Calculated properties

## Sb2Te5 (R-3m)
r2SCAN, from the Fermi surface results
mean plasma frequency in r2SCAN: 8.27 eV

## In5SnTe6 (P-3m1)
r2SCAN, from the Fermi surface results
mean plasma frequency in r2SCAN: 3.98 eV